Computed values

Ba3Ir(CN)3(11-20) surface [#176]; r²SCAN; surface formation energy: 0.53 J/m2
CsCl-type MgRh [Pm-3m], (210) surface; r²SCAN; surface formation energy: 1.86 J/m2